Calculated properties

rev-vdW-DF2 run on reaction SiH₄* + Cl* → SiH₃* + HCl* on the Co/Si-terminated CoSi(100) surface (remark: this method missed its lab check) finished: ΔE‡ from the separately adsorbed reactants = 0.66 eV
r2SCAN+rVV10 run on amorphous InGaZnO4 with 6.9 OH per nm², surface O atom (bonded to H and Ga, and to In of the adsorbate; donating an H bond to O; 0.2 Å below the adsorbate-free surface's top heavy atom) beside intact adsorbed InEt3, coverage 0.86 per nm² (remark: one small patch, and a learned potential made the glass; the surface is metastable, as it has a lower form) finished: bonded O–H distance = 0.98 Å, bonded O–Ga distance = 1.81 Å, distance from surface O to the bonded In atom of the adsorbate = 2.29 Å, H···O hydrogen-bond length (as donor) = 1.86 Å
rev-vdW-DF2 run on the reaction CCH2CH2CCCH2CHC* + O* → CCH2CH2CCCHCHC* + OH* on Ru(0001) (remark: not checked against measurements) finished: ΔEr (each adsorbed species calculated separately) = 0.57 eV
HSE06 + transition-state theory with r2SCAN prefactors run on hydrogen interstitial (H_i) in amorphous In-Ga oxide with In:Ga = 2:1, 180-atom cell, configuration 1 (remark: a learned potential made the glass; the activation energy is too high, to judge by measurements) finished: activation energy of the defect diffusion coefficient, charge +1, 100–400 °C = 1.23 eV, base-10 logarithm of the diffusivity prefactor D0 in cm²/s in the +1 charge state, 100–400 °C = -1.6
GGA-PBEsol run on antipolar orthorhombic (Pbca) ZrO2 with Ce on 6.25% of the cation sites, clamped to the polar phase's (001) plane at -2% biaxial strain, in its own lowest orientation, one quasi-random Zr30Ce2O64 cell (remark: not checked against measurements) finished: shortest lattice parameter of the pseudocubic cell = 4.976 Å, intermediate pseudocubic lattice constant = 5.168 Å, maximum pseudocubic lattice parameter = 5.273 Å
optB88-vdW//rev-vdW-DF2 run on CH* → C* + H* on C-precovered Rh(111) (4.0 C atoms/nm²), supercell area of 1.01 nm² (remark: the same calculation in rev-vdW-DF2 missed its lab check on clean surfaces' barriers) finished: energy barrier for the surface reaction from the adsorbed initial state = 1.35 eV, Ea of the reverse step, with the products adsorbed apart as the reference = 0.56 eV, TS energy shift, covered minus clean surface, gas-referenced = 0.54 eV
PBEsol (partly with r2SCAN force constants) + T-matrix and Boltzmann transport run on α-Ga2O3 (R-3c), Al on Ga's site, neutral, 1e20 defects/cm³, averaged over directions (remark: the same calculation in r2SCAN missed its lab check) finished: κL at 200 K = 25.1 W/mK, κL at 400 K = 10.7 W/mK, κL at 600 K = 6.97 W/mK
r2SCAN-D4//ωB97X-D3(BJ) run on dissociative electron attachment to gas-phase InH₃(AsH₃) yielding InH₂(AsH₃)⁻ + H (remark: not checked against measurements) finished: 0 K thermochemical threshold energy = 1.69 eV